DFT results

Ra₄Sr₂Se₅S in C2/m by DFT (PBEsol) => average distance d_avg from S to the 6 nearest atoms 3.230 Å, average distance d_avg from Se to the 6 nearest atoms 3.282 Å
La₆N₂O₂SeS₃ in Cm by r2SCAN meta-GGA => average distance d_avg from S to the 6 nearest atoms 3.117 Å, average distance d_avg from Se to the 6 nearest atoms 3.099 Å
Hf₃Te₂SH₃Br₃ in Cm by r2SCAN+D3(BJ) => average distance d_avg from S to the 6 nearest atoms 2.586 Å, average distance d_avg from Te to the 6 nearest atoms 2.880 Å